[r2SCAN+rVV10] nickel(001)/tin dioxide (101) (rutile type) interface: interfacial separation = 1.37 Å
[HSE06 hybrid DFT] Al_Si at the C54-TiSi₂(010)/Si(001) interface, at a coverage of 1.35 × 10¹⁴ atoms cm⁻² (remark: an idealized interface; the same calculation in r2SCAN failed its lab check): ΦBn = 0.45 eV, Schottky barrier height to p-type material, φBp = 0.70 eV
[r2SCAN+rVV10] tetragonal CoGa₃(001) on hexagonal NbAu₂(112̄0): work of separation per unit area = 3.23 J/m^2, shortest nearest-neighbour distance across the interface = 2.51 Å, junction contact potential = -0.43 eV
[r2SCAN with hybrid band edges] amorphous Zr0.7Al0.3O1.85 on 4H-SiC (remark: a learned potential made the glass): valence band offset (VBO, barrier for holes from 4H-SiC into Zr₀.₇Al₀.₃O₁.₈₅) = 2.21 eV
[r2SCAN with HSE06 band edges] NbPd₃ contact to SiGe(110) (remark: this method failed its lab check): Ec − EF at the interface = 0.68 eV, EF − Ev at the interface = 0.36 eV
[r2SCAN+rVV10] hexagonal hafnium(0001) on trigonal CaMg₂Bi₂(0001): shortest nearest-neighbour distance across the interface = 2.89 Å, interface dipole potential step ΔV = 1.49 eV
[r2SCAN+rVV10] tetragonal silver gallium sulfide (101) grown on tetragonal copper indium sulfide (101) (remark: not checked against measurements): VBO (AgGaS₂ − CuInS₂) = -0.75 eV, CBO (AgGaS₂ − CuInS₂) = 0.48 eV
[r2SCAN+rVV10 with HSE06 band edges] palladium disulfide/MoSeTe van der Waals heterostructure (remark: this method failed a lab check: barrier for holes): VBO (MoSeTe − PdS₂) = 1.158 eV
[a dielectric-dependent hybrid + SOC] SrZrO3/Sr0.5Ca0.5Zr0.5Hf0.5O3 on SrZrO3(001): VBO (SrZrO₃ − Sr₀.₅Ca₀.₅Zr₀.₅Hf₀.₅O₃) = -0.038 eV, calculated Eg(SrZrO₃) = 5.925 eV, calculated Eg(Sr₀.₅Ca₀.₅Zr₀.₅Hf₀.₅O₃) = 6.181 eV
[r2SCAN+rVV10 with HSE06 band edges] cubic SiGe(110) grown on orthorhombic iron diarsenide (010): VBO (SiGe − FeAs₂) = 0.48 eV, CBO (SiGe − FeAs₂) = 0.16 eV
[r2SCAN+rVV10] tetragonal AgYTe₂(101) on trigonal lanthanum oxyselenide (0001): work of separation per unit area = 0.82 J/m^2, shortest nearest-neighbour distance across the interface = 2.05 Å, interface dipole potential step ΔV = 1.11 eV
[r2SCAN meta-GGA] largely disordered Ba₃Al/a-HfSiO₄ interface, interfacial oxygen 4.5 nm⁻² (remark: a learned potential made the glass): separated-electrode WF = 2.362 eV
[r2SCAN with HSE06 band edges] AlPt/a-SiO₂ interface (remark: a learned potential made the glass; doubtful): EF − Ev at the interface = 5.289 eV
[a dielectric-dependent hybrid + SOC] lanthanum aluminate/YGaO₃ heterostructure (substrate: LaAlO₃(001)) (remark: this method failed a lab check: barrier for electrons): CBO (YGaO₃ − LaAlO₃) = 0.637 eV
[r2SCAN+rVV10] Ni(111) on ZnF2(100) (rutile structure) (remark: this method failed a lab check: a work of adhesion's change between two substrates): interface separation energy = 0.72 J/m^2, adhesion work (no more than twice the surface energy of the metal) = 0.72 J/m^2, equilibrium wetting angle θeq = 135 °
[r2SCAN+rVV10] P41212 SiO2(001) on Fm-3m ZrN(100) (remark: this method missed its lab check): optical dielectric constant of the film along the surface normal = 2.25
[HSE06 + SOC] magnesium sulfide/ZnTe₀.₅₆₂₅S₀.₄₃₇₅ heterostructure (substrate: GaAs(001)): CBO (ZnTe0.5625S0.4375 − MgS) = -0.199 eV, VBO (MgS − ZnTe0.5625S0.4375) = -2.353 eV, calculated Eg(MgS) = 4.534 eV, calculated Eg(ZnS₀.₄₃₇₅Te₀.₅₆₂₅) = 1.982 eV
[r2SCAN+rVV10] hexagonal holmium(101̄0) on silica(101) [P4₃2₁2]: shortest nearest-neighbour distance across the interface = 2.06 Å
[r2SCAN meta-GGA] α-FeSi₂ contact to silicon(111), with In segregated at the interface: energy per unit interface area = 1.44 J/m^2
[r2SCAN+rVV10 with HSE06 band edges] hexagonal zinc oxide (112̄0) grown on hexagonal potassium phosphide (101̄0): VBO (ZnO − K₃P) = -2.35 eV, CBO (ZnO − K₃P) = -0.70 eV
[r2SCAN meta-GGA] lanthanum monogermanide contact to 3C-SiC(001): energy per unit interface area = 1.60 J/m^2
[r2SCAN+rVV10 with HSE06 band edges] film of cubic HfW₂(100) on tetragonal CZTS(100) (remark: this method failed a lab check: a barrier's change between two metals on one substrate): Ec − EF at the interface = 0.35 eV, EF − Ev at the interface = 0.98 eV
[r2SCAN+rVV10] Fd-3m C(110) on P42/mnm RuO2(100), which rearranged (remark: this method missed its lab check): film material's bulk static relative permittivity normal to the interface = 5.79, bulk ε∞,zz of the film material (z along the film normal) = 5.79
[r2SCAN+rVV10] cubic copper(111) on rhombohedral antimony telluride (0001): shortest nearest-neighbour distance across the interface = 2.68 Å, interface dipole potential step ΔV = 0.74 eV
[r2SCAN+rVV10] osmium(0001)/indium oxide (110) (bixbyite structure) interface: interfacial separation = 1.81 Å
[r2SCAN+rVV10 with HSE06 band edges] film of tetragonal iron palladium (100) on tetragonal hafnium oxide (100) (remark: this method failed a lab check: a barrier's change between two metals on one substrate): Ec − EF at the interface = 1.72 eV, EF − Ev at the interface = 4.59 eV
[r2SCAN+rVV10 with HSE06 band edges] film of tetragonal diplatinum silicide (101) on hexagonal manganese telluride (0001) (remark: this method failed a lab check: a barrier's change between two metals on one substrate): Ec − EF at the interface = 0.98 eV, EF − Ev at the interface = 0.08 eV
[r2SCAN+rVV10] Pmmn CuTe(001) on P21/c NdCuS2(011): shortest nearest-neighbour distance across the interface = 3.19 Å, interface dipole potential step ΔV = -0.17 eV
[r2SCAN with HSE06 band edges] strontium monosilicide contact to silicon(110), with Ge segregated at the interface (remark: this method failed its lab check): Ec − EF at the interface = 0.45 eV, EF − Ev at the interface = 0.67 eV
[r2SCAN+rVV10] cubic silver iodide (110) on cubic aluminum arsenide (110): work of separation per unit area = 0.59 J/m^2, shortest nearest-neighbour distance across the interface = 2.49 Å, interface dipole potential step ΔV = 0.07 eV
[HSE06 hybrid DFT] In in place of Ge or Si at the interface of SiO2 on Si0.5Ge0.5(001), 1.62×10¹⁴ per cm² (remark: includes band bending; an idealized interface; this method failed its lab check): upward shift of the SiO₂ band edges relative to those of Si₀.₅Ge₀.₅ caused by the dopant = 0.32 eV
[r2SCAN+rVV10] cubic PtAl(100) on cubic titanium nitride (100): work of separation per unit area = 1.59 J/m^2, shortest nearest-neighbour distance across the interface = 2.06 Å, junction contact potential = 1.72 eV